Computed values

With r2SCAN + transition-state theory, we obtain for interstitial H in amorphous In-W oxide (In:W = 5:1) (165-atom sample no. 6) (remark: a learned potential made the glass; not checked against measurements) a kinetic isotope effect for diffusion, DH/DD, at 100 °C of 4.0, a kinetic isotope effect for diffusion, DH/DD, at 200 °C of 2.8, a kinetic isotope effect for diffusion, DH/DD, at 300 °C of 2.2 and a kinetic isotope effect for diffusion, DH/DD, at 400 °C of 1.9.